First-principles data

optB88-vdW predicts that a neutral Se antisite on the S site in Pt3 S1 Se5 [P3m1] (periodic cell with 36 atoms) has a N(E) within ~0.4 eV of E_F of 0.231 states/eV per atom.